Compound, Space group, Case, Method, Remark, Result
InAlCl6, "C2, No. 5", -, rVV10, -, ΔHf -1.50 eV atom⁻¹
ZnGeO3, Pnma, -, r²SCAN, -, computed bandgap energy 2.67 eV
SnAg2InBi, P3m1, -, AM05, -, "near-Fermi-level density of states (DOS, window half-width ≈ 0.4 eV) 0.387 states/eV per atom"
Co2AlGe, "Fm-3m, No. 225", "Si substitutional on Al (Si_Al), 1 in 8", r²SCAN, -, a 5.682 angstrom; average distance from the impurity site to the 8 nearest atoms 2.391 angstrom; relative variation of the volume per atom -0.297 %
Ba2Sn2Sb3, P-1, "neutral Sb vacancy (site 2 of 3), 28-atom cell", HSE06, -, "near-Fermi-level density of states (DOS, window half-width ≈ 0.4 eV) 0.278 states/eV per atom"
LaTaO4, "Cmc2_1, No. 36", "Pt substitutional on Ta (Pt_Ta), 1 in 4", DD-r2SCANH, -, computed highest occupied to lowest unoccupied eigenvalue gap 2.335 eV; total spin moment ms of the cell 1 μ_B; maximum site-projected spin moment 0.566 μ_B
Rb2KAs, "P6_3/mmc, No. 194", "neutral F in an interstitial position (F_i), 32-atom cell", LDA, -, computed highest occupied to lowest unoccupied eigenvalue gap 0.000 eV
YZn3N3, "P6_3/mmc, No. 194", "Si substitutional on N (Si_N) (6-fold site), 16.7% Si", r²SCAN, -, a 3.447 angstrom; length of lattice vector c 18.32 angstrom; average distance from the impurity site to the 6 nearest atoms 2.674 angstrom; relative variation of the volume per atom 9.376 %
HHgOF, "Pmn2_1, No. 31", -, SevenNet-0+D3(BJ) (machine-learned potential), -, compression modulus 68 GPa
(110)-oriented TiTaNbRh surface, "P4mm, No. 99", 4.5 Å film, r²SCAN, -, computed bandgap energy 0.00 eV
Ti6CuTe2, "P-62m, No. 189", -, vdW-DF2, -, computed bandgap energy 0.00 eV
(100)-oriented CePd2Si2 surface, "I4/mmm, No. 139", 8.3 Å film, PBEsol+SOC, -, specific surface energy 1.71 J/m²
MgPtCu4, "F-43m, No. 216", "In substitutional on Mg (In_Mg), 1 in 4", r2SCAN+SOC, -, "near-Fermi-level density of states (DOS, window half-width ≈ 0.4 eV) 0.356 states/eV per atom"
Mn3ReO6, "P2_1/c, No. 14", -, PET-OMat-S (machine-learned potential), not the ground state, lowest zone-center optical phonon frequency (negative if imaginary) 28.74 1/cm
Cs2MoBr6, Fm-3m, "Al substituting for Mo, 1 in 4", PBEsol, -, "near-Fermi-level density of states (DOS, window half-width ≈ 0.4 eV) 0.351 states/eV per atom; spin polarization near the Fermi level 92.77 %; total spin moment ms of the cell 5 μ_B; maximum site-projected spin moment 1.284 μ_B"
RuCo2NiAl4, P4/mmm, "neutral Ru vacancy, 32-atom cell, from the pure elements", LDA, doubtful: it includes the strain energy of another functional's geometry, defect formation energy 1.99 eV
TiVRuSn, "F-43m, No. 216", -, PBEsol, -, "near-Fermi-level density of states (DOS, window half-width ≈ 0.4 eV) 0.457 states/eV per atom; spin polarization near the Fermi level -33.39 %; maximum site-projected spin moment 2.266 μ_B"
Ge2SnF8, -, 2D form, PBEsol, -, ionisation energy 7.10 eV
ScSeCl, -, "neutral vacant Se site (Va_Se) in a sheet, 36-atom cell", r2SCAN+D3(BJ)-ATM, -, WF 4.57 eV
LaGe, "Cmcm, No. 63", -, r²SCAN, -, ΔHf -0.95 eV atom⁻¹
Ca2Ru2O7, "Fd-3m, No. 227", "Lu substitutional on Ca (Lu_Ca), 1 in 8", PBEsol, -, "near-Fermi-level density of states (DOS, window half-width ≈ 0.4 eV) 0.593 states/eV per atom"
Hf2Se3Te, "P2/m, No. 10", "neutral O in an interstitial position (O_i), 24-atom cell, from the pure elements", PBEsol, doubtful: it includes the strain energy of another functional's geometry, defect formation energy -2.44 eV
In8AlGaAs10, "Cm, No. 8", -, LDA, doubtful: it includes the strain energy of another functional's geometry, ΔHf -0.23 eV atom⁻¹
TiCoCu2, Fmmm, -, PBEsol+DMFT, -, maximum PM-phase persistent d-shell moment 0.068 μ_B; largest instantaneous d-shell moment m_inst 1.635 μ_B; quasiparticle mass renormalization 1.170
Sc4Pt2CuZn, -, "slab model of the (11-20) surface, about 9 Å thick ({110} on the underlying cubic axes), with Ni for the outermost Cu", r²SCAN, -, "near-Fermi-level density of states (DOS, window half-width ≈ 0.2 eV) 0.750 states/eV per atom"
MoCu5, P4/mmm, -, PBEsol, -, "near-Fermi-level density of states (DOS, window half-width ≈ 0.2 eV) 0.453 states/eV per atom"
In6GaP7, R3, "Sn substituting for P (site 3 of 3), 1 in 14", HSE06, -, computed largest eigenvalue gap in the neighborhood of the Fermi level 1.054 eV; computed highest occupied to lowest unoccupied eigenvalue gap 0.000 eV
Nb7Pt, "R-3m, No. 166", "Pd substitutional on Pt (Pd_Pt), 1 in 4", r2SCAN+SOC, -, "near-Fermi-level density of states (DOS, window half-width ≈ 0.4 eV) 0.799 states/eV per atom"
Al6C3N2, "R-3m, No. 166", "S substitutional on C (S_C) (6-fold site), 1 in 12", SevenNet-l3i5 (machine-learned potential), -, substitution energy 0.87 eV
Sc2NiAl, P4/mmm, -, SevenNet-0 (machine-learned potential), -, ΔHf -0.52 eV atom⁻¹
zinc blende GaAs, -, "Mo substitutional on Ga (Mo_Ga), 1 in 16", PET-OMat-S (machine-learned potential), -, substitution energy 2.64 eV
ZrNbCN, "P4mm, No. 99", -, BEEF-vdW, -, "near-Fermi-level density of states (DOS, window half-width ≈ 0.4 eV) 0.359 states/eV per atom"